Simulation summary

- Si(001)-(2×1):H, reaction PH3(g) + H* → PH2* + H2(g) (exchange with a surface group; the two bonds swap partners) at a surface Si atom, periodic surface cell, 2.36 nm²: rev-vdW-DF2//r²SCAN+rVV10 (remark: not checked against measurements) activation barrier from the adsorbed state 2.04 eV, energy of the transition state above the separated reactants 1.84 eV, E_a,rev (from adsorbed products) 2.19 eV, overall energy barrier including desorption (largest rise from any state to a later one) 2.04 eV
- a-SiO2 with a surface OH coverage of 4.1 per nm², bis(ethylbenzene)molybdenum adsorbed, simulation cell cross-section 1.45 nm²: r²SCAN+rVV10 (remark: one patch of a glass that a learned potential made; the slab has a lower form) shift in the slab cell's dipole moment caused by adsorption (positive end towards vacuum counted as positive) 0.24 e Å, ΔZPE for adsorption 0.07 eV, harmonic adsorption entropy at 250 °C and 1 bar -202 J/(mol K)
- gaseous VMe2, name: dimethylvanadium: ωB97X-D3(BJ) V Hirshfeld charge 0.46 e, Hirshfeld charge per methyl ligand -0.23 e, Hirshfeld spin population ρ_spin(V) 2.97, Hirshfeld fragment spin population per methyl ligand 0.02
- gas-phase dissociative ionization e⁻ + LaCl2(NMe2) → LaCl2 + NMe2⁺ + 2 e⁻: PBE0-D3(BJ)//ωB97X-D3(BJ) (remark: not checked against measurements; a ground state's spin is unsure; the ion is taken intact, though it has a lower isomer) 0 K thermochemical threshold energy 12.28 eV
- Si–N bond cleavage in Si(NH2)3-N(CH3)2 (a cluster model of SiCN) by HF in aqueous solution, plus 3 explicit H2O, etchant conc. 1 M, proceeding associatively: ωB97M-V/C-PCM//B3LYP-D4 (remark: this method missed its lab check; ωB97M-V's Si-N barriers are far below those from measured etch rates) largest free energy barrier at 25 °C measured from the reactants or any preceding minimum 22.5 kJ mol⁻¹, log10 k (Eyring, per bond, k in s⁻¹, 25 °C, 1 M etchant) 8.8
- the reaction NH3* + O* → NH2* + OH* on Mo(110): rev-vdW-DF2 (remark: this method missed its lab check; the barrier may be too low, as DFT didn't follow the whole path; a lower minimum lies just before the saddle) E_a relative to separately adsorbed reactants 0.94 eV
- clean Cu(111), pivalic acid adsorbed, simulation cell cross-section 0.88 nm²: optB88-vdW//r²SCAN+rVV10 (remark: not checked against measurements) adsorption energy of the intact molecule, negative when bound -0.70 eV
- amorphous multicomponent oxide with In, Ga and Zn cations in a mole ratio of 1:1:2, O atom (of a hydroxyl; neighbours Zn at 2.13 Å (which has 4 O), In at 2.17 Å (5 O), In at 2.39 Å (5 O); H at 1.018 Å; 1.02 Å from the defect) at interstitial H (charge +1; as a hydroxyl; nearest metals In at 2.5 Å, Zn at 2.5 Å, In at 2.7 Å, In at 2.7 Å and Zn at 2.7 Å), broadening = 1 eV, energy calibrated to expt. ZnO peak: r²SCAN with half a core hole (remark: such values missed their lab check; a learned potential made the glass) oxygen K-edge XAS onset (0.25 Mb cross-section threshold) 533.04 eV, O K-edge absorption centroid position in the 528–548 eV window 539.63 eV, O K-edge XAS peak position (1st of 3 peaks) 534.6 eV, O K-edge photoabsorption peak location (no. 2 of 3) 540.6 eV, E_peak (O K-edge absorption, peak 3 of 3) 545.6 eV
- InGaZnO4 (amorphous, low density, 5.24 g/cm³), In atom (neighbours O at 2.07, 2.11, 2.22, 2.22 and 2.29 Å; nearest metal Ga at 2.79 Å; 5.17 Å from the defect) at an O vacancy (charge +1; the missing O was bonded to 1 In, 1 Ga and 1 Zn; nearest metals Ga at 1.6 Å, Zn at 2.4 Å, In at 3.3 Å, Zn at 3.3 Å and Zn at 3.4 Å): HSE06 on r²SCAN geometries (remark: a learned potential made the glass; this form is never the stable one in HSE06) site-projected s spin magnetisation (PAW sphere) 0.002 electrons, p spin population ρ_p inside the atom's PAW sphere 0.001 electrons, local d spin magnetization in the PAW sphere 0.000 electrons
- RuCp2 adsorbed on Ru(0001), with a full layer of H in fcc hollows, coverage 0.99 per nm², intact: vdW-DF2 (remark: not checked against measurements) binding energy to the surface (negative if bound) -0.52 eV
- SiC (P63mc), Zr on Si's site at the triple Shockley stacking fault (5,3) on (0001), 4H polytype, Zhdanov numbers counted towards the Si face, charge 0, relative to its cubic site in the bulk: HSE06 on r²SCAN geometries (VASP) (remark: not checked against measurements) relative energy of the site in a cubic-stacked layer 0.9 Å from the fault centre towards the anion-terminated face 0.215 eV, site energy at 1.6 Å from the fault center toward the cation face (hexagonal stacking) 0.241 eV, relative energy of the site with local cubic stacking 4.1 Å from the fault midplane on the cation-face side 0.014 eV
- the gas-phase reaction MgBr2 → MgBr + Br: ωB97M-V//PBE0-D3(BJ) (remark: not checked against measurements) bond dissociation enthalpy at 298 K 396.4 kJ mol⁻¹, Δ_rG (298 K, 1 bar) 358 kJ mol⁻¹, Δ_rG (500 K, 1 bar) 331 kJ mol⁻¹, Δ_rG (700 K, 1 bar) 304 kJ mol⁻¹
- ordered Hf0.5Zr0.5O2 (Cmmm), yttrium dopant on a hafnium site (YHf): DD-RSH-CAM (remark: a lower state may be missing; the carriers may be the host's own; a charge may not be stable; this method missed its lab check) (+/0) thermodynamic transition level above the valence band edge 0.82 eV, (+/0) thermodynamic transition level below the conduction band edge 5.63 eV
- amorphous multicomponent oxide with In, Ga and Zn cations in a mole ratio of 2:1:3, O atom (bonded to 2 In and 1 Zn at 1.96 to 2.06 Å), no defects, quench #2: r²SCAN with semicore states (remark: such values missed their lab check; a learned potential made the glass) C_Q (e²qQ/h) of ¹⁷O -3.59 MHz
- bare RuAl(110) surface, surface Ru atom (bonded to 6 Al and 4 Ru, and to N of the adsorbate; 0.1 Å above the adsorbate-free surface's top heavy atom; one of 2 alike) beside intact adsorbed N2H4, at a coverage of 1.00/nm²: RPBE ΔSCF on r²SCAN+rVV10 geometries (remark: its lab check passed, but had no case like this) ΔE_B(Ru 3d5/2) relative to the substrate line 0.19 eV
- free pair of neutral barium and lutetium atoms, ΔE = E_pair − ΣE_atom, lowest electronic state identified: scalar-relativistic ωB97M-V (remark: not checked against measurements) E_int at R = 2.6 Å 0.804 eV, E_int at R = 2.8 Å 0.298 eV